Computed values

At the a mean-field microkinetic model on rev-vdW-DF2 (worse than guessing on published processes) level, rhodium deposition on a Rh(111) substrate by thermal ALD with sequential Rh(CpEt)(CO)2 and N₂O exposures (doses: 10 Pa for 2 s then 100 Pa for 10 s, with 5 s purges) (remark: this model missed its lab check; the model has no sink for the precursor's carbon, so any that stays limits growth; the precursor may go on decomposing, so the real window may end far lower; the film may be impure; by-products leave only because the model's crowding weakens their binding) shows an ALD window lower temperature limit, 50–400 °C scan of 275 °C.
At the r2SCAN molecular dynamics level, the recoil ejection of F from the surface of fluorinated monoclinic ZrO2(001), with 7.5 bridging F per nm² (kick along the outward normal to the F atom, which has 2 F-Zr bonds to the surface and is outermost, 1.07 nm² cell at 0 K, one trajectory after a recoil of 8.43 eV) (remark: the fragment may still share charge with the slab where its flight was stopped) shows a F kinetic energy perpendicular to the surface at 56.61 fs of 2.09 eV.
According to transition-state theory on ωB97M-V//r2SCAN+rVV10, the reaction Hf(MeCp)2Me2 → Hf(MeCp)2Me* + Me* (Hf(MeCp)2Me2 = dimethylbis(methylcyclopentadienyl)hafnium) on a-Al₂O₃ slab with 7.2 surface OH per nm² (2.22 nm² cell, gas at 10 Pa) (remark: r2SCAN+rVV10 missed its lab check on sticking probabilities; a lower path may exist; includes a surface proton's move; one patch of a glass that a learned potential made; the product can fall back, so it assumes a further step that takes 1 s; the slab has a lower form; with estimated vibrations) has a lg(r_net / s⁻¹) per site, competing pathways excluded, T = 150 °C of -10.0, a lg(r_net / s⁻¹) per site, competing pathways excluded, T = 250 °C of -11.2, a lg(r_net / s⁻¹) per site, competing pathways excluded, T = 350 °C of -12.0 and a lg(r_net / s⁻¹) per site, competing pathways excluded, T = 450 °C of -12.6.
According to PBEsol, a 5-atom Ta cluster on monolayer WS2 (lowest form found, unreacted with the surface) (remark: the same calculation in r2SCAN+rVV10 missed its lab check; a much lower form may have been missed; rests on an intact structure that is metastable against reacting with the surface) has a fragmentation energy into adsorbed clusters of 3 and 2 atoms of 5.47 eV.
At the scalar-relativistic PBE0 level, an isolated pair of neutral P and Cu atoms (lowest electronic state found, head-on collision, by centre-of-mass energy) (remark: not checked against measurements) shows a distance of closest approach r0 at E = 1 eV of 1.612 angstrom, a distance of closest approach r0 at E = 3 eV of 1.524 angstrom, a distance of closest approach r0 at E = 10 eV of 1.351 angstrom, a distance of closest approach r0 at E = 30 eV of 1.134 angstrom, a distance of closest approach r0 at E = 100 eV of 0.884 angstrom and a distance of closest approach r0 at E = 300 eV of 0.685 angstrom.
According to HSE06 on r2SCAN geometries, an O atom (bonded to 1 In, 1 Ga and 2 Zn; 3.68 Å from the defect) at interstitial H (charge +1; as a hydroxyl; nearest metals Zn at 2.5 Å, Zn at 2.5 Å, In at 2.6 Å, In at 2.8 Å and In at 3.1 Å) in InGaZnO₄ (amorphous) (remark: such values missed their lab check; a learned potential made the glass; includes a lasting rearrangement of the glass) has a C_Q (e²qQ/h) of ¹⁷O of 3.45 MHz.
At the r2SCAN+rVV10 level, the reaction Ru(tmm)(CO)3 → RuC7H6O3(NH2)* (in which the surface's Si-N bond parts, with what it took from the surface in brackets; Ru(tmm)(CO)3 = tricarbonyl(trimethylenemethane)ruthenium) on amorphous Si3N4 with 4.3 NH2 and 4.3 NH per nm² (1.16 nm² cell) (remark: one patch of a glass that a learned potential made; the slab has a lower form) shows an O–Si separation at the saddle point for the bond that forms of 2.17 angstrom, a C–N separation at the saddle point for the bond that forms of 1.51 angstrom, a dTS(Si–N) of the bond cleaved in the reaction of 1.98 angstrom and a lower bound on ν_imag of the transition state of 155 cm^-1.
At the ωB97M-V/C-PCM//B3LYP-D4 level, the Si–C cleavage reaction of Si(CH₂SiH₃)₂(OH)-CH₂SiH₃ (a cluster modeling SiC or SiCO) with HF in water (3 further explicit waters, etchant at 1 mol/L, dissociative path) (remark: this method missed its lab check) shows a G_rel of the reactant complex (RC) at 25 °C, with the infinitely separated reactants set to zero of 19.4 kJ/mol, a Gibbs free energy change from the isolated reactants to the first transition state, which involves hydrogen transfer, at 25 °C of 154.6 kJ/mol, a Gibbs free energy of the first intermediate (bond intact) relative to the separated reactants at 25 °C of 147.9 kJ/mol, a Gibbs free energy of the second intermediate (bond cleaved, nothing in its place) relative to the separated reactants at 25 °C of 123.9 kJ/mol and a relative free energy of the product complex (PC) at 25 °C, with the sum of the isolated reactants set to zero of -84.6 kJ/mol.
At the transition-state theory on rev-vdW-DF2//r2SCAN+rVV10 level, the reaction [C4H10N]* + MoCl5 → Cl* + [C4H10N]MoCl4* at a full inhibitor layer of butylamine (bound by BuNH2 → C4H10N* + ½ H2; 5.9 per nm²), less one molecule per cell, on bare molybdenum(110) (1.54 nm² cell, gas at 10 Pa) (remark: not checked against measurements; from a constrained structure, not a true saddle; the adsorbed precursor is ionized, so this holds only at about one per cell; the top may be a constrained point on the way into the layer; with estimated vibrations) shows an Arrhenius parameter Ea for the rate constant from the adsorbed state at 400 °C of 0.68 eV and a log10 k_fwd (k_fwd in s⁻¹, adsorbed reactant) at 400 °C of 7.1.
At the RPBE on rescaled r2SCAN geometries level, a substrate-free layer, 3.04 nm thick, parallel to the (110) plane of Ta [Im3̄m, #229] (13 atomic layers, 300 K, current along [001]) (remark: not checked against measurements; a lower magnetic state may have been missed) shows a width-normalised ballistic conductance for a chemical potential shift of -0.2 eV of 70.6 G₀/nm, a width-normalised ballistic conductance for a chemical potential shift of -0.1 eV of 67.7 G₀/nm, a width-normalised ballistic conductance for a chemical potential shift of +0.1 eV of 61.2 G₀/nm and a width-normalised ballistic conductance for a chemical potential shift of +0.2 eV of 57.2 G₀/nm.
According to HISS, a Ga DB (As_2O back-bonded) near Al₂O₃/In₀.₅Ga₀.₅As(001) with cation termination (0.5 Å into the In0.5Ga0.5As from interface 2, the lower cation-terminated (001) face of In0.5Ga0.5As against Al2O3, total charge 0, reaction: Ga• + H2O → Ga-OH + H) (remark: one path at one site in one model; the released atom ends up bonded, not free; the products have a lower arrangement; not checked against measurements) has an EFS − E(DB⁰) − E(H₂O, gas) of 0.28 eV.
According to ωB97X-D3(BJ), the gas-phase abstraction pathway from IrH(CO)₄ + H to Ir(CO)₄ + H₂ has a 298 K reaction entropy at 1 bar of 15.4 J/(mol K) and a vibrational zero-point term in ΔrH of 3.7 kJ/mol.